1. Ba2SnPbO6, (100)-cut slab, ≈9 Å thick, O → S substitution at the outermost O sites: GGA-PBEsol electron affinity 6.38 eV
2. NbSeSBr2 (space group P-1), two-dimensional (2D) nanosheet, 1 ML: PBE+D3(BJ) electron affinity 3.76 eV